DFT results

Formula; Symmetry; Case; Theory; Remark; Result
α-Al2O3; R-3c; interstitial iron atom, total magnetic moment 1 μB for q = -1 and 2 μB for q = -2; DD-r2SCAN; "one charge is never the lowest (negative U); the spin is unsure; a lower electronic state was found; one vibration describes it poorly; such values missed their lab check"; "Huang–Rhys factor in charge state -1, starting from the geometry of charge state -2 33; effective mode energy in charge state -1, one-dimensional -1/-2 configuration coordinate 38 meV; effective mode energy in charge state -2, one-dimensional -1/-2 configuration coordinate 44 meV"
hexagonal La2O3; P-3m1; N on O's site, net spin 0 μB at charge +1 and 1 μB at charge 0, in a metastable form at charge +1; DD-r2SCAN; "one charge is never the lowest (negative U); a lower electronic state was found; one vibration describes it poorly; such values missed their lab check"; "Huang–Rhys factor in charge state +1, starting from the geometry of charge state 0 48; effective mode energy in charge state +1, one-dimensional +1/0 configuration coordinate 48 meV; Huang–Rhys factor in charge state 0, starting from the geometry of charge state +1 120; effective mode energy in charge state 0, one-dimensional +1/0 configuration coordinate 32 meV"